Cr3N2 (space group #166) (uniaxial ε_[1-100] = -2.4%, ε⊥ = 0) was studied in DFT (r2SCAN) (remark: without LO-TO splitting), where its highest phonon wavenumber at q = 0 (without LO–TO splitting) equals 652 cm^-1.
Nb3Hg (space group #223) was studied in hybrid DFT (HSE06) (remark: without LO-TO splitting), where its highest phonon wavenumber at q = 0 (without LO–TO splitting) equals 189 cm^-1.
Within DFT (r2SCAN), Cd4Co (space group #87) (remark: without LO-TO splitting) is found to have a highest phonon wavenumber at q = 0 (without LO–TO splitting) of 201 cm^-1.
Within DFT (PBEsol), CaAu3B (space group #187) (remark: without LO-TO splitting) is found to have a highest phonon wavenumber at q = 0 (without LO–TO splitting) of 325 cm^-1.